DFT results

compound & case & theory & remark & result \\
\hline
pristine α-Al$_2$O$_3$(0001) & surface Al atom (bonded to 3 O, and to F of the adsorbate; 0.3 Å above the adsorbate-free surface's top heavy atom) beside intact adsorbed ClF3, 0.73 nm⁻² coverage & HSE06 ΔSCF on r2SCAN+rVV10 geometries & its lab check passed, but had no case like this; at best metastable, as a reacted form is lower & aluminum 2p3/2 core-electron binding energy shift (ΔCEBE) from the same level in the substrate 0.09 eV \\
clean NiAl(110) surface & surface Al atom (bonded to 6 Ni and 3 Al, and to Cl of the adsorbate; 0.1 Å above the adsorbate-free surface's top heavy atom; one of 4 alike) beside intact adsorbed ZrCl4, 1.08 nm⁻² coverage & r2SCAN ΔSCF on r2SCAN+rVV10 geometries & its lab check passed, but had no case like this & aluminum 2p3/2 core-electron binding energy shift (ΔCEBE) from the same level in the substrate 0.36 eV; Al 2p3/2 initial-state shift vs. the substrate line 0.51 eV; final-state contribution to the Al 2p3/2 core-level shift relative to the substrate peak -0.15 eV \\
clean RuAl(110) surface & surface Al atom (bonded to 6 Ru and 2 Al, and to N and Si of the adsorbate; 0.2 Å above the adsorbate-free surface's top heavy atom) beside reacted SiH2(NMe2)2 (split into C4H12N2Si (on Al and Ru) and 2 × H (on Ru)), 1.00 nm⁻² coverage & RPBE ΔSCF on r2SCAN+rVV10 geometries & its lab check passed, but had no case like this; other products may be lower & aluminum 2p3/2 core-electron binding energy shift (ΔCEBE) from the same level in the substrate 0.62 eV \\